Simulation summary

* K2Zn2STeSe [Cm]: GGA-PBEsol mean distance from the Zn site to its 4 nearest neighbours 2.524 Å
* Zn2HgS2Te [Cm]: GGA-PBEsol mean distance from the Zn site to its 4 nearest neighbours 2.441 Å
* As₂SnZn [#8]: r²SCAN mean distance from the Zn site to its 4 nearest neighbours 2.477 Å
* Cu2ZnSiTe3S [Pc]: HSE mean distance from the Zn site to its 4 nearest neighbours 2.618 Å